Task: estimate the PBEsol result for O-site N (site 2 of 6) in LaTiNbO6 (C2, monoclinic) (1 out of 24).
Answer: substitution energy 5.46 eV

Task: estimate the r²SCAN result for Bi-site Hf (3-fold site) in CaBi2TiO6 (R3, rhombohedral) (1 out of 6) (remark: doubtful: two programs disagree under PBEsol).
Answer: substitution energy -5.55 eV